formula & symmetry & theory & result \\
\hline
orthorhombic Zr2Pd3Ga4 & Cmce & r2SCAN & resistivity times mean free path along worst axis 22.1 ×10⁻¹⁶ Ω m² \\
tetragonal Hf2FeIr & P4/mmm & r2SCAN & resistivity times mean free path along worst axis 15.4 ×10⁻¹⁶ Ω m²; spin polarisation of current 76 % \\
tetragonal MgZr5In4 & P4/mmm & r2SCAN & resistivity times mean free path along worst axis 38.0 ×10⁻¹⁶ Ω m²; spin polarisation of current 4 % \\
Ba4AlGe3 & Pmm2 & r2SCAN & resistivity times mean free path along worst axis 481 ×10⁻¹⁶ Ω m²; spin polarisation of current 1 % \\
tetragonal Pd15PtIn4 & P4/mmm & r2SCAN & resistivity times mean free path along worst axis 20.6 ×10⁻¹⁶ Ω m² \\
ZrNb4S8 & P63/mmc & r2SCAN & resistivity times mean free path along worst axis 749 ×10⁻¹⁶ Ω m² \\
tetragonal YTi2In4 & I4/mmm & r2SCAN & resistivity times mean free path along worst axis 27.7 ×10⁻¹⁶ Ω m² \\
tetragonal Zr3Mn2Pt & P4/mmm & r2SCAN & resistivity times mean free path along worst axis 71.4 ×10⁻¹⁶ Ω m² \\
trigonal PdTi3S6 & P-31c & r2SCAN & resistivity times mean free path along worst axis 53.7 ×10⁻¹⁶ Ω m² \\
tetragonal UAu2Sn & I4/mmm & r2SCAN & resistivity times mean free path along worst axis 29.0 ×10⁻¹⁶ Ω m² \\
rhombohedral La2Pd15Ag2 & R-3m & r2SCAN & resistivity times mean free path along worst axis 15.7 ×10⁻¹⁶ Ω m² \\
monoclinic YBC & C2/m & r2SCAN & resistivity times mean free path along worst axis 26.1 ×10⁻¹⁶ Ω m² \\